Calculated properties

When the reaction Si-C + CH3OH → Si-OCH3 + H-C of one molecule with one Si-C bond in a-SiC:H (42 at.% H, Si40C44H60) (one representative site: d(Si–C) = 1.86 Å, attacked Si neighbors 1 H + 3 C, leaving C neighbors 4 Si, ∠Si–C–Si = 95°, 104°, 109° from this bond) is calculated with transition-state theory on r2SCAN+rVV10 (remark: not checked against measurements; the glass is a bond-switching model; may be several orders of magnitude too high; no tunnelling or back reaction), the log₁₀ k (k in s⁻¹, from the reactant complex, 25 °C) is -24.9 and the log₁₀ k_eff (effective rate per bond in s⁻¹, equilibrium with 1 bar gas, 25 °C) is -43.2.
We ran r2SCAN on HSE06 geometries on Lu on Hf's site next to Zr on Hf's site in monoclinic HfO2 (space group P21/c) (charge +1, spin 1, about C1 symmetry, nucleus: Hf with 7 O at 2.04 to 2.20 Å, 2.11 Å from the atom with the most spin) (remark: the isotropic part lacks core polarization) and found that its isotropic hyperfine coupling constant of ¹⁷⁷Hf is -9.56 MHz and its dipolar ¹⁷⁷Hf hyperfine coupling constant T (A∥ = a_iso + 2T) is -0.32 MHz.
We ran HSE06 on the vacancy-As pair (V_N–As_N) in α-gallium(III) nitride (total magnetic moment 1 μB for q = 0 and 0 μB for q = -1) and found that its ΔQ (0/-1) is 2.59 amu^½ Å and its maximum atomic displacement between charge states 0 and -1 is 0.17 Å.
We ran PBEsol ΔSCF on r2SCAN+rVV10 geometries on a Cl atom (bonded to Al, and to Ni of the surface) of intact adsorbed AlMeCl2 on bare (010) surface of NiSi (space group Pnma, b < a and b < c) (coverage = 0.89/nm2) (remark: not checked against measurements; the thin slab distorts; the surface is metastable, as it has a lower form; at best metastable, as a reacted form is lower) and found that its core-level Cl 2p3/2 binding-energy shift (relative to Cl bonded to Al in gaseous AlMeCl2, after adding the adsorbate-free surface's work function) is -2.19 eV.
We ran LC-ωPBE-D3(BJ)/SMD//B3LYP-D4 on the aqueous cleavage of the In-As bond of In(OH)2(H2O)-AsH2 (a cluster model of InAs) by HF (6 further explicit waters, etchant at 1 mol/L, a path on which the metal first binds the new group) (remark: this method missed its lab check; includes the metal's uptake of water; the metal may hold too few waters) and found that its complexation free energy at 25 °C (reactant complex minus separated reactants) is -34.8 kJ mol⁻¹, its G_rel of the first TS (H transfer) at 25 °C, referenced to the free reactants is 37.6 kJ mol⁻¹, its ΔG_rel of the first intermediate vs. separated reactants, bond still intact, metal without any new group except water, 25 °C is 4.3 kJ mol⁻¹, its relative free energy of TS2 at 25 °C (In-F bond formation, separated reactants taken as zero) is 16.8 kJ mol⁻¹, its relative Gibbs energy ΔG of INT2 (bond uncleaved, incoming non-water group bound to the metal, 25 °C, separated reactants as zero) is -8.9 kJ mol⁻¹ and its Gibbs energy ΔG of the In–As bond-breaking transition state TS3 at 25 °C referenced to infinitely separated reactants is 8.8 kJ mol⁻¹.
When Hacac* → acac* + H* on the Rh(100) surface (Hacac: acetylacetone (enol), acac: acetylacetonate) is calculated with harmonic transition-state theory on rev-vdW-DF2 (remark: this method missed its lab check on barriers), the log10 of the forward rate constant in s⁻¹ at 200 °C is 5.4, the log10 of the forward rate constant in s⁻¹ at 300 °C is 6.9, the log10 of the forward rate constant in s⁻¹ at 400 °C is 7.9, the log10 of the reverse rate coefficient in s⁻¹ per surface site at 300 °C, for unit coverages of the reacting species is 5.3 and the log10 of the reactive sticking probability at 300 °C is 0.0.
When an O atom (bonded to 3 Ga; 3.21 Å from the defect) at an O vacancy holding one H (charge +1; as H on metal; the missing O was bonded to 1 In and 2 Ga; nearest metals Ga at 1.7 Å, In at 2.1 Å, Ga at 2.3 Å, Ga at 3.2 Å and Ga at 3.4 Å) in amorphous In-Ga oxide (In:Ga = 1:5) is calculated with HSE06 on r2SCAN geometries (remark: such values missed their lab check; a learned potential made the glass), the C_Q(¹⁷O) is 4.90 MHz.
When an Au atom occupying a Ge lattice site (Au_Ge) in zinc-blende GeSi (modeled as ordered, q = +1 defects at 1E20/cm³, no phonon scattering by electrons or holes) is calculated with PBEsol (partly with r2SCAN force constants) + T-matrix and Boltzmann transport (remark: the same calculation in r2SCAN missed its lab check on dopants that give free carriers; rough, as its electronic state depends on the k-points; the real, disordered material conducts heat much less well; the force constants are rough), the mean inverse phonon lifetime at 0.5 THz from the defect mass difference alone is 0.038 ns⁻¹, the mean inverse phonon lifetime at 1 THz from the defect mass difference alone is 0.87 ns⁻¹, the mean inverse phonon lifetime at 1.5 THz from the defect mass difference alone is 11 ns⁻¹, the mean inverse phonon lifetime at 2 THz from the defect mass difference alone is 150 ns⁻¹, the mean inverse phonon lifetime at 3 THz from the defect mass difference alone is 32 ns⁻¹ and the mean inverse phonon lifetime at 4 THz from the defect mass difference alone is 33 ns⁻¹.
When substitutional Pt (Pt_Ge) in germanium-I (at the measured lattice, charge -1, spin 1/2, about Cs symmetry, nucleus: Ge with 4 Ge at 2.45 Å, 6.2 Å from the atom with the most spin, mean of 2 alike) is calculated with r2SCAN on HSE06 geometries (remark: sensitive to the k-mesh; rough, as it's sensitive to the k-mesh; the isotropic part lacks core polarization), the a_iso(⁷³Ge) is -14.0 MHz and the uniaxial part (A∥ − A_iso)/2 of the Ge-73 hyperfine tensor is -2.12 MHz.
We ran DD-RSH-CAM on a Nb atom occupying an Y lattice site (Nb_Y) in C-type yttrium(III) oxide (site 8a, first coordination shell 6 × O, average site–O distance 2.28 Å) (remark: this charge state isn't settled) and found that its Nb–O nearest-neighbour bond length for charge -3 is 2.27 Å and its distance of the Nb atom from the lattice site, charge -3 is 0.22 Å.
When planar-constrained hexagonal h-AlN with 25% of the cations replaced by Ca and 25% by Ge (σ = 0, single SQS configuration, Al24Ca12Ge12N48) is calculated with HSE06 on r2SCAN+rVV10 geometries (remark: not checked against measurements), the energy referenced to the wurtzite polymorph is 303.4 meV per formula unit.
When the etch step (*O)SnF3 + H2O(g) → *OH + SnF3(OH)(g) (H2O breaking the last Sn-O back bond; once the site has reacted with 2 HF; Sn in place of the reacting Si atom; the site also has a dative bond to *OH) on low-cristobalite SiO2(101) carrying 4.9 single silanol (≡Si–OH) sites per nm² (simulation box with 1.63 nm² in-plane area) is calculated with RPBE//r2SCAN+rVV10 (remark: not checked against measurements; other bonds change too), the ΔE (separated reactants → separated products) is 0.18 eV and the reaction energy before product desorption (relative to isolated reactants) is -0.48 eV.